the reaction IrCp(CO)2* → Ir(CO)2* + (Cp)* on Ir(111) precovered with 1.2 (Cp) per nm², 1.61 nm² cell by harmonic transition-state theory on RPBE//rev-vdW-DF2 (remark: may be too fast, as any rise to the separated fragments isn't counted) -> log10 of the reaction probability per collision from the gas (300 °C, if the layer doesn't block it) -0.8
a free-standing (111) film of 6 cation layers cut from cubic (fluorite, Fm-3m) CeO2, 1×2 cell, bare, doped with 1 Zr for Ce per 102 Å² cell, dopants in the outermost cation layer by r2SCAN+rVV10 (remark: not checked against measurements) -> mean effective coordination number of Zr 6.1, mean bond length of Zr 2.180 Å, mean Bader charge of Zr 2.64 e, mean change in the bond vectors far from the dopants 0.00 Å
[Ge(C₇H₄O₃)(OH)₄]²⁻(aq), octahedral, singlet, ligand bound by 1 carboxyl O and 1 phenolic O; ligand, in any protonation state: salicylate by B3LYP-D4/C-PCM with no outer waters -> O-H bond length of the most positive H 0.968 Å, zero-point energy 394.8 kJ/mol, coordination number of Ge 6
aqueous oxidation of the Ge-Ge bond of Ge(OGeH3)2(GeH3)-GeH3 (a cluster model of germanium under its native oxide) by peracetic acid, 3 extra explicit H2O, [etchant] = 1 M, multistep oxidation pathway by ωB97M-V/C-PCM//B3LYP-D4 (remark: this method missed its lab check) -> Gibbs energy of the reactant complex relative to the separated reactants (25 °C) 25.1 kJ/mol, Gibbs energy of the first transition state relative to the separated reactants (Ge-O forms and 4 H transfers, 25 °C) 83.8 kJ/mol, Gibbs energy of the intermediate relative to the separated reactants (adduct, 25 °C) 42.0 kJ/mol, Gibbs energy of the product complex relative to the separated reactants (25 °C) -347.5 kJ/mol
HfO2 (Pca21), Mg on Hf's site next to Ti on Hf's site, charge -1, spin 1/2, about C1 symmetry, nucleus: Hf with 7 O at 2.03 to 2.27 Å, 2.24 Å from the atom with the most spin by PBEsol on HSE06 geometries (remark: this charge is never the stable one; the electron may be partly the host's own) -> net spin on the atom (in its Voronoi cell) -0.010 electrons
tetragonal (P42/nmc) HfO₂ co-doped with 3.12 at.% Mg and 3.12 at.% Mo (cation basis), no applied stress, one SQS realization with cell contents Hf₃₀MgMoO₆₄ by r2SCAN+rVV10 -> effective coordination number of O 3.2, mean bond length of O 2.113 Å
dissociation of adsorbed SiH₃CH₃ into adsorbed CH₃ and SiH₃ on the Ni/Si-terminated NiSi(111) surface bearing 1.9 acetylacetonate (acac) per nm², 1.54 nm² cell, acac: acetylacetonate by harmonic transition-state theory on RPBE//rev-vdW-DF2 (remark: only an estimate, as no saddle converged) -> log10 of the backward rate constant in s⁻¹ (300 °C, per site at unit coverages) -9.6, log10 of the reaction probability per collision from the gas (300 °C, if the layer doesn't block it) -22.1
the reaction AlH3(N(CH3)3)* → AlH2(N(CH3)3)* + H* on Al-terminated γ-TiAl(110) precovered with 7.3 Br per nm², 1.37 nm² cell by harmonic transition-state theory on rev-vdW-DF2 (remark: this method missed its lab check on clean surfaces' barriers; the layer has a lower arrangement that the search missed; the surface itself rearranges; counts from the reactant's rearranged layer; the top may be too high, as its layer is in a higher form than the reactant's; may include a further rebuilding of the surface; any barrier to entering the layer is left out; may be too fast, as any rise to the separated fragments isn't counted) -> log10 of the reaction probability per collision from the gas (300 °C, if the layer doesn't block it) 0.0
single Sn adatom at a triangular-microfacet step edge (B step) on the (0001) face of Zn by r2SCAN+rVV10 (remark: this method missed its lab check on barriers) -> hopping barrier along the step's foot 0.165 eV, barrier for descending the step by a hop, from its upper edge 0.764 eV, barrier for descending the step by exchange, from its upper edge 0.297 eV
4H-SiC, pair made of a N substitutional on C and a Mg substitutional on Si (NC–MgSi), 4H polytype, charge state +1, S = 1, at the hexagonal C and quasi-cubic Si sites, approximately Cs symmetry by HSE -> net spin on all the C atoms 1.83 electrons, net spin on all the Mg atoms 0.10 electrons, net spin on all the N atoms 0.01 electrons, net spin on all the Si atoms 0.07 electrons
β-YF₃, C substitutional on Y (CY) by r2SCAN with HSE06 band edges (remark: the host's gap may be too narrow; this method missed its lab check) -> transition level above valence band (+1/-1) 4.85 eV, transition level below conduction band (+1/-1) 5.40 eV, transition level above valence band (-1/-2) 6.03 eV, transition level below conduction band (-1/-2) 4.23 eV
adsorbate-free Ge(100) with buckled Ge-Ge dimers in a p(2×2) arrangement, N atom (bonded to 2 C and Sn; one of 2 alike) of intact adsorbed Sn(NMe2)4, at a coverage of 0.78/nm² by r2SCAN ΔSCF on r2SCAN+rVV10 geometries (remark: its lab check passed, but had no case like this; at best metastable, as a reacted form is lower; less sure, as electrons probably drifted into a level that the hole pulls down) -> core-level N 1s binding energy (from the vacuum level of the adsorbate-free surface, calibrated to one measured line) 403.27 eV
aqueous cleavage of the Ge-N bond of Ge(OH)3-NHGeH3 (a cluster model of germanium oxynitride) by H2O2 (keeping its O-O bond), 3 extra explicit H2O, [etchant] = 1 M, associative pathway by B3LYP-D4/C-PCM (remark: this method missed its lab check) -> Gibbs energy rise at 25 °C (between the two points that set ωB97M-V's barrier) 51.2 kJ/mol
CuAu-I Ga₀.₅Al₀.₅As, Ni interstitial defect (Niᵢ), ordered alloy, chemical potentials referenced to the elemental phases by HSE (remark: a lower state may be missing; a hybrid suits this metal reservoir poorly; not checked against measurements) -> formation energy with Fermi level in mid gap 1.20 eV, most stable charge with Fermi level in mid gap 0.00 e, formation energy with Fermi level at valence band top (charge +1) 0.51 eV, formation energy with Fermi level at valence band top (charge 0) 1.20 eV
NH₂/H-terminated AlN(101̄0) (one NH₂ on each surface Al, one H on each surface N), band of the bend of NH bonded to three Al (the 3rd highest in wavenumber of 4 such; one mode per cell) at the reacting site after the step N-H* + HfCl4 → N-HfCl3* + HCl, in-plane cell area of 0.9 nm² by GGA-PBEsol (remark: not checked against measurements; the product may have lower forms) -> infrared intensity (per cell, field normal to the surface) 7.6 km/mol
NiAl(110) at a terrace Br density of 1.1 per nm², etch step *Ni + *Br → NiBr(g) (the Ni is an adatom, and takes Br from the terrace), surface area of 0.92 nm² per cell by RPBE//r2SCAN+rVV10 (remark: not checked against measurements; another form of the site takes a further ligand with no barrier; the open-shell product is less sure) -> overall barrier (largest rise from any state to a later one, desorption included) 2.72 eV
NH₂/NH-terminated β-Si₃N₄(101̄0) (4.5 NH₂ nm⁻², 4.5 NH nm⁻²), band of the rock of CH3 bonded to N (the highest in wavenumber of 3 such; 3 modes per cell) at the reacting site after the step N-H* + Hf(NMe2)4 → N-Hf(NMe2)3* + HNMe2, in-plane cell area of 1.3 nm² by r2SCAN+rVV10 (remark: such values missed their lab check in r2SCAN+rVV10; the product may have lower forms) -> harmonic wavenumber (intensity-weighted mean) 1270 cm-1
bare GaN(10-10), ordered monolayer of the carboxylic acid C7H5F9O2 (R-COOH → RCOO* + H*, R = 1H,1H,2H,2H-perfluorohexyl, H* on a surface anion), 2.43 molecules per nm², 2 per cell by rev-vdW-DF2 (remark: not checked against measurements) -> reaction energy per molecule (from the uncoated surface and the gas, negative if favourable) -3.87 eV, reaction energy per area (from the uncoated surface and the gas, negative if favourable) -9.4 eV/nm²
reaction CH3* → CH2* + H* on Si-terminated NbSi2(10-12) precovered with 7.8 CH3 per nm², in-plane cell area 1.53 nm² by harmonic transition-state theory on rev-vdW-DF2 (remark: this method missed its lab check on clean surfaces' barriers; the surface itself rearranges; the layer rearranges into a higher form than its reference, and a lower one may exist; may include a further rebuilding of the surface) -> log10 of the forward rate constant in s⁻¹ (200 °C) 7.5, log10 of the forward rate constant in s⁻¹ (300 °C) 8.4, log10 of the forward rate constant in s⁻¹ (400 °C) 9.1
Si, pair made of a Sn substitutional and a Pt substitutional (SnSi–PtSi), charge +1, spin 1/2, about Cs symmetry, nucleus: Si with 4 Si at 2.35 Å, 3.76 Å from the atom with the most spin, mean of 2 alike by HSE -> net spin on the atom (in its Voronoi cell) 0.029 electrons, net s spin on the atom (in its PAW sphere) 0.002 electrons, net p spin on the atom (in its PAW sphere) 0.012 electrons, net d spin on the atom (in its PAW sphere) 0.001 electrons
Ni2Al3 (P-3m1), Zn migration by the vacancy mechanism, on Al's site, paired with a vacancy of Al, rich limits set by the pure elements or spontaneous vacancies, ignoring other compounds by PBEsol on r2SCAN geometries (remark: the same calculation in r2SCAN missed its lab check; an upper bound; diffusion in real samples may be far faster) -> activation energy of diffusion with equilibrium vacancies (Ni-rich) 2.74 eV, activation energy of diffusion with equilibrium vacancies (Al-rich) 3.78 eV
amorphous Ga-Zn oxide (Ga:Zn = 1:1), O atom (of a hydroxyl; neighbours Ga at 1.93 Å (which has 5 O), Zn at 2.02 Å (5 O), Zn at 2.14 Å (4 O); H at 0.983 Å; 0.98 Å from the defect) at interstitial H (charge +1; as a hydroxyl; nearest metals Zn at 2.3 Å, Ga at 2.6 Å, Ga at 2.6 Å, Zn at 2.6 Å and Zn at 2.7 Å) by r2SCAN ΔSCF (remark: a learned potential made the glass; without the cell's charged background, about 0.2 eV higher per unit of positive charge) -> core-level O 1s binding-energy shift (relative to its element's mean in the defect-free film) 1.14 eV
gaseous IrI4, name: iridium tetraiodide by G0W0@ωB97X-D3(BJ)//ωB97X-D3(BJ) (remark: not checked against measurements) -> binding energy of occupied level 1 (counted from the highest, with levels of like energy grouped) 8.5 eV, binding energy of occupied level 2 (counted from the highest, with levels of like energy grouped) 8.8 eV, binding energy of occupied level 3 (counted from the highest, with levels of like energy grouped) 8.9 eV, binding energy of occupied level 4 (counted from the highest, with levels of like energy grouped) 9.3 eV, binding energy of occupied level 5 (counted from the highest, with levels of like energy grouped) 9.5 eV, binding energy of occupied level 6 (counted from the highest, with levels of like energy grouped) 9.6 eV
N(CH₃)₃/θ-CuAl₂(101) (Al/Cu-terminated), in-plane cell area 1.41 nm² by rev-vdW-DF2 -> work function (0.7 per nm²) 3.69 eV, mean Bader charge per adsorbate (0.7 per nm²) -0.09 e, work function (1.4 per nm²) 3.03 eV, mean Bader charge per adsorbate (1.4 per nm²) -0.11 e, work function (2.1 per nm²) 2.61 eV, mean Bader charge per adsorbate (2.1 per nm²) -0.13 e
amorphous InGaZnO_x (In/Ga/Zn molar ratio 3/1/1), In atom (bonded to 5 O; 3.52 Å from the defect) at an O vacancy (charge +2; the missing O was bonded to 2 In and 1 Ga; nearest metals Ga at 2.1 Å, In at 2.2 Å, In at 2.3 Å, In at 3.1 Å and Zn at 3.4 Å) by LAK on r2SCAN geometries (remark: such values missed their lab check, which had only other elements; a learned potential made the glass) -> quadrupole coupling C_Q of ¹¹⁵In -238 MHz
hydroxylated monoclinic ZrO2(-111), with 4.5 bridging OH per nm², C atom (in C10H31N5Ta; bonded to 3 H and N; one of 10 alike) of reacted Ta(NMe2)5 (turned into C10H31N5Ta (with H from the slab, on O)), coverage 0.75 per nm² by r2SCAN ΔSCF on r2SCAN+rVV10 geometries (remark: its lab check passed, but had no case like this; other products may be lower) -> core-level C 1s binding energy (from the vacuum level of the adsorbate-free surface, calibrated to one measured line) 290.43 eV
SiO₂(101) (α-cristobalite, 4.9 single silanols/nm²), band of the O-H stretch of weakly hydrogen-bonded OH bonded to Hf and Si (one mode per cell) at the reacting site after the step Hf-O-H* + AlMe3 → Hf-O-AlMe2* + CH4 (earlier: HfCl4 binds at O-H and loses Cl as HCl, then H2O replaces the grafted group's Cl with OH, releasing HCl (three times)), in-plane cell area of 1.6 nm² by r2SCAN+rVV10 (remark: such values missed their lab check in r2SCAN+rVV10; the product may have lower forms; rough for a hydrogen-bonded group) -> anharmonic wavenumber (Morse estimate) 3439 cm-1
reaction Ti(N(CH3)2)2Cl2* → Ti(N(CH3)2)Cl2* + N(CH3)2* on Si-terminated C54-TiSi2(111) precovered with 8.8 Cl per nm², in-plane cell area 1.36 nm² by optB88-vdW//rev-vdW-DF2 (remark: the same calculation in rev-vdW-DF2 missed its lab check on clean surfaces' barriers; the surface itself rearranges; counts from the reactant's rearranged layer; the top may be too high, as its layer is in a higher form than the reactant's; the search may have missed a lower arrangement of the layer; may include a further rebuilding of the surface; DFT didn't follow the whole path) -> energy of the transition state relative to the gas-phase reactant 3.11 eV
single interstitial Ca atom in a-Si₂N₂O, charge state 0, averaged over the lowest-energy site in each cell by r²SCAN (remark: a learned potential made the glass; the guest binds to a flaw of the glass in some cells) -> Bader charge of Ca 1.58 e, net spin moment 0.0 μB
amorphous InGaO_x (In/Ga = 1/5), O atom (bonded to 3 Ga; 3.39 Å from the defect) at interstitial H (charge -1; as a hydroxyl; nearest metals Ga at 2.2 Å, Ga at 2.4 Å, In at 2.7 Å, In at 3.0 Å and Ga at 3.2 Å) by r²SCAN (remark: such values missed their lab check; a learned potential made the glass; metals trap two of the electrons, and in HSE06 such forms are almost never as stable as charge +1; includes a lasting rearrangement of the glass) -> quadrupole coupling C_Q of ¹⁷O 5.37 MHz, field-gradient asymmetry η 0.22
O vacancy with added H near the interface of HfO₂/SiO₂ on Si(001) (model 2), 1.0 Å from the upper (001) face of Si, interface 1, into amorphous SiO₂ by HSE (remark: one site in one model) -> net spin moment (charge state +1) 0.00 μB, length of the H atom's shortest bond, to Si (charge state +1) 1.544 Å, intrinsic atomic orbital (IAO) charge of the H atom (charge state +1) -0.22 e
one HF molecule on free-standing monolayer 1H-MoS2 with a vacancy of one Mo and three of its S neighbours (cut from the upper face), split apart and chemisorbed by r2SCAN+rVV10 (remark: the defect has reconstructed, with an atom moved to another site; one such state, which may not be the lowest) -> height of its centre of mass above the sheet's mid-plane -1.50 Å, lateral distance of its centre of mass from the defect's centre 1.97 Å, Bader charge of the molecule's atoms together -0.61 e, shortest distance from the molecule's H to the sheet's S 1.37 Å, shortest distance from the molecule's F to the sheet's Mo 2.13 Å, F-H distance between the molecule's formerly bonded atoms 2.398 Å